Calculated properties

crystal & symmetry & system & theory & remark & theoretical bandgap [eV] & observed \\
\hline
Ti4CoNiCu2 & P4mm & - & GGA-PBE & - & 0.00 & - \\
MoSSe & - & 2D sheet & GFN1-xTB (tight binding) & - & 1.27 & - \\
rhombohedral ReSTe & R3m, no. 160 & (0001)-plane biaxial strain: +1% & r²SCAN+D3(BJ) & - & 0.00 & - \\
InGaTe2 & I222 & +1% uniaxial strain along [100] & GGA-PBEsol & - & 0.00 & - \\
2H-SiC & P6$_{3}$mc, no. 186 & wurtzite input cell & GW (G₀W₀@PBE) & - & 3.17 & band gap 3.3 eV (2H) \\
IrNi2Cu2Al5 & Cm & +2% biaxial strain in the (001) plane, other dimensions held & r2SCAN meta-GGA & - & 0.00 & - \\
HfWO5 & Pmn21 & -3.6% uniaxial strain along [100] & HSE06@PBE & - & 2.67 & - \\
tetragonal TiSiO$_{4}$ & I4$_{1}$md, no. 109 & - & DFT-LDA & - & 1.43 & - \\
orthorhombic cesium gold indium iodide (Cs$_{2}$AuInI$_{6}$) & Pmn2$_{1}$, no. 31 & - & DFT-LDA & - & 0.23 & - \\
InTaC2 & P63mc & - & GW (G₀W₀@PBE) & - & 0.96 & - \\
perovskite-type Mn4C & Pm-3m & -3% biaxial strain in the (111) plane, other dimensions held & TPSS & doubtful & 0.00 & - \\
high-temperature Ru$_{2}$Ge$_{3}$ & - & (001)-plane biaxial strain: -0.75% & HSE06@PBE & - & 0.89 & unstrained Ru2Ge3 (high-temperature, P-4c2): band gap 0.34 eV (thermal gap) \\